Calculated properties

Formula	System	Theory	Remark	Result
amorphous InGaZnO_x (In/Ga/Zn molar ratio 4/1/1)	In atom (bonded to 6 O at 2.14 to 2.48 Å), sample 7, generated by quenching, no defect introduced	HSE06 on r2SCAN geometries	such values missed their lab check, which had only other elements; a learned potential made the glass	C_Q(¹¹⁵In) 191 MHz
amorphous indium-zinc oxide (1:5 In:Zn)	In atom (bonded to 6 O; 3.66 Å from the defect) at interstitial H (charge -1; as a hydroxyl; nearest metals Zn at 2.3 Å, Zn at 2.3 Å, Zn at 2.6 Å, In at 2.6 Å and In at 2.6 Å)	LAK on r2SCAN geometries	such values missed their lab check, which had only other elements; a learned potential made the glass; metals trap two of the electrons, and in HSE06 such forms are almost never as stable as charge +1	C_Q(¹¹⁵In) -296 MHz
amorphous indium-zinc oxide (2:1 In:Zn)	In atom (bonded to 6 O; 2.87 Å from the defect) at interstitial H (charge -1; as a hydroxyl; nearest metals Zn at 2.4 Å, Zn at 2.7 Å, Zn at 2.7 Å, In at 2.8 Å and In at 2.9 Å)	r²SCAN	such values missed their lab check, which had only other elements; a learned potential made the glass; it may ionize in a larger cell; metals trap two of the electrons, and in HSE06 such forms are almost never as stable as charge +1; includes a lasting rearrangement of the glass	C_Q(¹¹⁵In) 100 MHz; quadrupolar asymmetry parameter ηQ 0.75
amorphous In-Ga-Zn oxide (In:Ga:Zn = 3:2:1)	In atom (bonded to 6 O; 3.81 Å from the defect) at an O vacancy holding two H (charge 0; as two H on metals; the missing O was bonded to 2 In, 1 Ga and 1 Zn; nearest metals Zn at 1.7 Å, Ga at 2.0 Å, In at 2.8 Å, In at 2.8 Å and In at 3.2 Å)	HSE06 on r2SCAN geometries	such values missed their lab check, which had only other elements; a learned potential made the glass; includes a lasting rearrangement of the glass	C_Q(¹¹⁵In) 266 MHz
amorphous indium-zinc oxide (5:1 In:Zn)	In atom (bonded to 5 O; 3.89 Å from the defect) at an O vacancy (charge +2; the missing O was bonded to 2 In and 1 Zn; nearest metals Zn at 2.3 Å, In at 2.3 Å, In at 2.5 Å, Zn at 3.0 Å and Zn at 3.1 Å)	LAK on r2SCAN geometries	such values missed their lab check, which had only other elements; a learned potential made the glass	C_Q(¹¹⁵In) 267 MHz
amorphous In-Zn oxide (In:Zn = 1:2)	In atom (bonded to 5 O; to 6 O without the defect; 2.71 Å from the defect) at an O vacancy (charge 0; the missing O was bonded to 3 In and 2 Zn; nearest metals Zn at 1.6 Å, In at 1.9 Å, In at 2.4 Å, Zn at 2.4 Å and In at 2.7 Å)	HSE06 on r2SCAN geometries	such values missed their lab check, which had only other elements; a learned potential made the glass; includes a lasting rearrangement of the glass	C_Q(¹¹⁵In) -313 MHz
amorphous indium-gallium oxide (1:1 In:Ga)	In atom (bonded to 5 O; 3.03 Å from the defect) at an O vacancy holding one H (charge +1; as H on metal; the missing O was bonded to 3 In and 1 Ga; nearest metals In at 2.5 Å, In at 2.5 Å, In at 2.7 Å, Ga at 2.7 Å and In at 3.0 Å)	HSE06 on r2SCAN geometries	such values missed their lab check, which had only other elements; a learned potential made the glass; includes a lasting rearrangement of the glass	C_Q(¹¹⁵In) -132 MHz
amorphous In-Ga-Zn oxide (In:Ga:Zn = 1:1:2)	In atom (bonded to 6 O; 3.64 Å from the defect) at an O vacancy with one H 4.3 Å away (charge -1; as H on metal; the missing O was bonded to 2 In and 2 Zn; the metals nearest to the vacant site are In at 1.7 Å, Zn at 1.9 Å, Zn at 2.0 Å, Zn at 2.6 Å and Zn at 3.3 Å)	LAK on r2SCAN geometries	such values missed their lab check, which had only other elements; a learned potential made the glass; it may ionize in a larger cell; metals trap two of the electrons, and in HSE06 such forms are almost never as stable as charge +1; includes a lasting rearrangement of the glass	C_Q(¹¹⁵In) 138 MHz